Computed values

Calculations on antipolar orthorhombic (Pbca) HfO2 with Nd on 6.25% of the cation sites and compensating vacancies on 1.56% of the O sites (clamped to the polar phase's (111) plane at 0% biaxial strain, in its own lowest orientation, one quasi-random Hf30Nd2O63 cell) with r2SCAN (remark: not checked against measurements) yield a relative energy with respect to the ferroelectric Pca2_1 film of -9.1 meV per formula unit. Calculations on the reaction O(surface) + 2 HF(g) → 2 F(surface) + H2O(g) on initially bare (1-102) surface of α-Al2O3 after O → 2 F exchange at 1.6 O sites per nm² (1.22 nm² cell) with rev-vdW-DF2//r2SCAN+rVV10 (remark: not checked against measurements; a rebuilt layer, which a real surface needn't reach) yield an integral reaction energy at this coverage, averaged from zero coverage of -2.00 eV and an avg. reaction energy, initial coverage 0.8 nm⁻², final coverage as stated of -2.02 eV.